Q: What does HSE give for CuAl5 (P-3m1) (on the lattice of AgAl5)?
A: The D(E) averaged from about 0.2 eV below to about 0.2 eV above EF is 0.363 states/eV per atom.

Task: estimate the LDA result for iron nickel boride (Fe₃NiB₂) (Fmm2).
Answer: D(E) averaged from about 0.2 eV below to about 0.2 eV above EF 0.916 states/eV per atom, spin polarization ratio near the Fermi energy -21.12 % and largest atomic spin magnetic moment 1.901 μB

Task: estimate the HSE12s result for SiPb (Iba2).
Answer: D(E) averaged from about 0.2 eV below to about 0.2 eV above EF 0.223 states/eV per atom

Task: estimate the rev-vdW-DF2 result for the Hf-Pd-Al compound HfPdAl₂ (P4/mmm).
Answer: D(E) averaged from about 0.2 eV below to about 0.2 eV above EF 0.416 states/eV per atom and Fermi-surface average of vF 6.139 10⁵ m/s